Computed values

Within HSE06 (partly with r2SCAN force constants) + T-matrix and Boltzmann transport, interstitial Fe in alpha-Al2O3 (R-3c) (charge +2, no free-carrier scattering, 1e20 defects/cm³, averaged over directions) (remark: the same calculation in r2SCAN missed its lab check on dopants that give free carriers; the defect's scattering is probably a little low) is found to have a lattice thermal conductivity κ_L at 200 K of 50.4 W m-1 K-1, a lattice thermal conductivity κ_L at 400 K of 21.7 W m-1 K-1 and a lattice thermal conductivity κ_L at 600 K of 14.6 W m-1 K-1.